Computed values

Crystal; Space group; Functional; Result
Cu₃S₈Ta₂Tl₃; C2; r2SCAN+rVV10 and r2SCAN; "elastic constant (C44) 5.9 GPa; elastic constant (C55) 12.0 GPa; elastic constant (C66) 13.8 GPa; elastic constant (C15) -0.7 GPa; elastic constant (C25) -1.7 GPa; elastic constant (C35) 2.6 GPa"
Ag₂In₂STe₃; C2; r2SCAN+rVV10 and r2SCAN; elastic constant (C46) -0.3 GPa
ferroelectric orthorhombic hafnium dioxide; -; r²SCAN; "elastic constant (C44) 97.4 GPa; elastic constant (C55) 94.0 GPa; elastic constant (C66) 137 GPa"
F₂O₂Se₂; C2; r2SCAN+rVV10 and r2SCAN; elastic constant (C46) -1.9 GPa